PBEsol+DMFT gives an Ag(Mg) center in Au2MnMg (P4/mmm) (1 in 8) a largest local d moment surviving at long times in the paramagnet of 3.799 μ_B and a largest instantaneous d-electron local moment of 3.885 μ_B. r2SCAN+SOC gives a neutral Mg(Pt) center (site 2 of 4) in Al2Pt9Mg (P4/mmm) (48-atom cell) a density of electronic states g(E) within roughly 0.4 eV on either side of the Fermi level of 0.582 states/eV per atom. HSE06 predicts that a neutral H(i) center in Ag3Au2La3 (P-62m) (24-atom cell) has a density of electronic states g(E) within roughly 0.4 eV on either side of the Fermi level of 0.571 states/eV per atom. rev-vdW-DF2 gives SnZrHf2S8 (Pm) an enthalpy of formation of -1.39 eV per atom. LDA predicts that a neutral S(Se) center (site 3 of 3) in ZnCd5S3Se3 (P3m1) (36-atom cell, from the pure elements) (remark: doubtful: it includes the strain energy of another functional's geometry) has a defect formation enthalpy ΔHf of -0.21 eV. PBEsol gives AgCoY2 (P4/mmm) an enthalpy of formation of -0.23 eV per atom. r2SCAN+SOC predicts that a neutral La(Ru) center (site 1 of 3) in RhRu3La2Ge4 (P-4m2) (30-atom cell) has a density of electronic states g(E) within roughly 0.4 eV on either side of the Fermi level of 0.500 states/eV per atom. r2SCAN predicts that the (100) surface of BaInGa2Ge (C2) (9.7 Å film) has a workfunction of 3.61 eV.